{"compound": "WGe2", "space_group": "Pnma, orthorhombic", "method": "PET-OMat-S (machine-learned potential)", "E_f [eV/atom]": 0.09}
{"compound": "ZrO", "space_group": "C2/m, monoclinic", "method": "OFR2", "remark": "doubtful: it includes the strain energy of another functional's geometry", "E_f [eV/atom]": -2.61}
{"compound": "RuYO3", "space_group": "Pnma, orthorhombic", "method": "HSE", "remark": "doubtful: it includes the strain energy of another functional's geometry", "E_f [eV/atom]": -2.36}
{"compound": "Ni4GeSi3", "space_group": "Pmn21, orthorhombic", "method": "r²SCAN", "E_f [eV/atom]": -0.41}
{"compound": "CdPb4Te5", "space_group": "Immm, orthorhombic", "method": "GGA-PBEsol", "E_f [eV/atom]": -0.34}
{"compound": "TaHf2Se3Te3", "space_group": "Cm, monoclinic", "system": "2D sheet, 1-layer-thick film", "method": "rVV10", "E_f [eV/atom]": -0.70}
{"compound": "Hf4ZrBN4", "space_group": "I4/m", "method": "r²SCAN", "E_f [eV/atom]": -1.79}
{"compound": "Nb2ZrHfN4", "space_group": "P3m1, trigonal", "method": "HSE", "remark": "doubtful: it includes the strain energy of another functional's geometry", "E_f [eV/atom]": -1.48}
{"compound": "Sn2ZrHf2S10", "space_group": "Cm, monoclinic", "system": "2D sheet, 1-layer-thick film", "method": "HSE06+D3(BJ)", "remark": "doubtful: it includes the strain energy of another functional's geometry", "E_f [eV/atom]": -1.20}
{"compound": "NiSrAs2", "space_group": "Cmcm, orthorhombic", "method": "MACE-MPA-0 (machine-learned potential)", "E_f [eV/atom]": -0.73}
{"compound": "NiPt7Sn8", "space_group": "P-3m1", "method": "HSE", "remark": "doubtful: it includes the strain energy of another functional's geometry", "E_f [eV/atom]": -0.66}
{"compound": "Pd5Ti2Zr", "space_group": "Imm2, orthorhombic", "method": "HSE", "remark": "doubtful: it includes the strain energy of another functional's geometry", "E_f [eV/atom]": -0.79}
{"compound": "Ag6AsPO6", "space_group": "R3", "method": "WC", "E_f [eV/atom]": -0.67}
{"compound": "Al2GaPAs2", "space_group": "Immm, orthorhombic", "method": "r²SCAN", "E_f [eV/atom]": -0.21}
{"compound": "B19 TiAu", "space_group": "Pmma", "method": "HSE", "remark": "doubtful: it includes the strain energy of another functional's geometry", "E_f [eV/atom]": -0.46}
{"compound": "Nb2TaHfC4", "space_group": "R3m, rhombohedral", "method": "HSE", "remark": "doubtful: it includes the strain energy of another functional's geometry", "E_f [eV/atom]": -0.81}